First-principles data

## Si(100)-(2×1), with one F on each dimer atom, recoil ejection of SiF from the surface, kick along the outward normal to the group SiF as a whole, which has 3 Si-Si bonds to the surface and whose Si lies 1.51 Å below the highest atom, 1.18 nm² cell at 0 K, one trajectory after a recoil of 8.553 eV
r2SCAN molecular dynamics results
magnetic moment summed over the atomic spheres of the SiF at 8.97 fs: 0.00 μB
magnetic moment summed over the atomic spheres of the SiF at 18.77 fs: 0.00 μB
magnetic moment summed over the atomic spheres of the SiF at 30.52 fs: 0.17 μB
magnetic moment summed over the atomic spheres of the SiF at 45.05 fs: 0.13 μB
magnetic moment summed over the atomic spheres of the SiF at 60.59 fs: 0.00 μB
magnetic moment summed over the atomic spheres of the SiF at 80 fs: 0.00 μB